Computed values

orthorhombic Ta$_2$InSe$_2$S$_2$(100) slab (Imm2, No. 44), 6.8 Å thick / DFT-HSE06 (remark: doubtful: it includes the strain energy of another functional's geometry) / γ$_{surf}$ 0.88 J m⁻²
orthorhombic La$_2$NiSb(010) slab (Pnma, No. 62), 4.5 Å thick / SevenNet-0 (machine-learned potential) / γ$_{surf}$ 0.64 J m⁻²
trigonal Co$_3$AuSn$_2$(10-10) slab (P-3m1, No. 164), 14.9 Å thick / DFT-HSE06 (remark: doubtful: it includes the strain energy of another functional's geometry) / γ$_{surf}$ 0.33 J m⁻²
Ca2PtP (Amm2), (010) surface, 4.3 Å film / HISS (remark: doubtful: it includes the strain energy of another functional's geometry) / γ$_{surf}$ 0.78 J m⁻²
tetragonal TaIrZn$_2$(100) slab (I-4m2, No. 119), 10.4 Å thick / DFT (LDA) (remark: doubtful: it includes the strain energy of another functional's geometry) / γ$_{surf}$ 2.27 J m⁻²
orthorhombic ScRh$_6$Ga$_5$(010) slab (Cmmm, No. 65), 12.8 Å thick / optB88-vdW (remark: doubtful: it includes the strain energy of another functional's geometry) / γ$_{surf}$ 1.37 J m⁻²
monoclinic BaIn$_4$Sb$_2$(010) slab (C2/m, No. 12), 7.6 Å thick / DFT-HSE06 (remark: doubtful: it includes the strain energy of another functional's geometry) / γ$_{surf}$ 0.33 J m⁻²
tetragonal Ru$_2$CoAl$_2$(001) slab (I4/mmm, No. 139), 7.0 Å thick / HISS (remark: doubtful: it includes the strain energy of another functional's geometry) / γ$_{surf}$ 1.35 J m⁻²